DFT results

ωB97X-D3(BJ) predicts that gaseous NHMe (name: methylaminyl radical) has a Hirshfeld charge on the CH3 group of 0.08 e, a Hirshfeld charge on the NH group of -0.08 e, a Hirshfeld spin population on the CH3 group of 0.14 and a Hirshfeld spin population on the NH group of 0.85.

ωB97X-D3(BJ) gives gaseous nOctSH (name: 1-octanethiol) a Hirshfeld charge on the CH3 group of 0.00 e, a least positive Hirshfeld charge on one CH2 group of 0.00 e, a most positive Hirshfeld charge on one CH2 group of 0.02 e and a Hirshfeld charge on the SH group of -0.03 e.

ωB97X-D3(BJ) predicts that gaseous MeNH2 (name: methylamine) has a Hirshfeld charge on the CH3 group of 0.04 e and a Hirshfeld charge on the NH2 group of -0.04 e.

ωB97X-D3(BJ) gives gaseous EtPO3H2 (name: ethylphosphonic acid) a Hirshfeld charge on the CH3 group of 0.04 e, a Hirshfeld charge on the CH2 group of 0.01 e, a Hirshfeld charge on the P atom of 0.49 e, a Hirshfeld charge on each OH group of -0.05 e and a Hirshfeld charge on the O atom that bears no H of -0.44 e.

ωB97X-D3(BJ) gives gaseous MeCN⁺ (doublet, cation of: acetonitrile) a Hirshfeld charge on the CH3 group of 0.51 e, a Hirshfeld charge on the C atom that bears no H of 0.35 e, a Hirshfeld charge on the N atom of 0.14 e, a Hirshfeld spin population on the CH3 group of 0.15, a Hirshfeld spin population on the C atom that bears no H of 0.24 and a Hirshfeld spin population on the N atom of 0.61.

ωB97X-D3(BJ) gives gaseous nPrCHO (name: butanal) a Hirshfeld charge on the CH3 group of 0.01 e, a least positive Hirshfeld charge on one CH2 group of 0.02 e, a most positive Hirshfeld charge on one CH2 group of 0.04 e, a Hirshfeld charge on the CH group of 0.18 e and a Hirshfeld charge on the O atom of -0.25 e.

ωB97X-D3(BJ) predicts that gaseous tfac⁻ (singlet, anion of: the neutral radical of the trifluoroacetylacetonato ligand) has a Hirshfeld charge on the CH3 group of -0.02 e, a least positive Hirshfeld charge on one C atom that bears no H of 0.00 e, a most positive Hirshfeld charge on one C atom that bears no H of 0.19 e, a Hirshfeld charge on each O atom of -0.36 e, a Hirshfeld charge on the CH group of -0.19 e and a Hirshfeld charge on each F atom of -0.11 e.

ωB97X-D3(BJ) predicts that gaseous AcOH (name: acetic acid) has a Hirshfeld charge on the CH3 group of 0.09 e, a Hirshfeld charge on the C atom that bears no H of 0.19 e, a Hirshfeld charge on the OH group of 0.01 e and a Hirshfeld charge on the O atom that bears no H of -0.29 e.

ωB97X-D3(BJ) predicts that gaseous nPrOH (name: 1-propanol) has a Hirshfeld charge on the CH3 group of 0.01 e, a least positive Hirshfeld charge on one CH2 group of 0.00 e, a most positive Hirshfeld charge on one CH2 group of 0.06 e and a Hirshfeld charge on the OH group of -0.06 e.

ωB97X-D3(BJ) gives gaseous MeNHNH2⁺ (doublet, cation of: methylhydrazine) a Hirshfeld charge on the CH3 group of 0.29 e, a Hirshfeld charge on the NH group of 0.27 e, a Hirshfeld charge on the NH2 group of 0.44 e, a Hirshfeld spin population on the CH3 group of 0.07, a Hirshfeld spin population on the NH group of 0.49 and a Hirshfeld spin population on the NH2 group of 0.44.